First-principles data

At the RPBE on rescaled PBEsol geometries level, the open step along [11-2] on the N-terminated (111) surface of titanium nitride (No. 225) (unreconstructed single-layer step, from vicinal (7 11 9) with terrace width 13.4 Å, most stable edge termination in PBEsol at midpoint chemical potentials, its lowest-coordinated atom being 3-fold coordinated N, deficient by 1 N per period relative to the bulk and terraces) (remark: such dipoles came out smaller than the few measured ones) shows a step dipole moment per period (positive if it lowers the work function) of 2.585 D.

At the PBEsol level, the A-type step on the (111) surface of cobalt (No. 225) (no reconstruction, monolayer-high, from the (112) vicinal surface with 5.7 Å wide terraces) (remark: such dipoles came out smaller than the few measured ones) shows a step dipole moment per period (positive if it lowers the work function) of 0.209 D.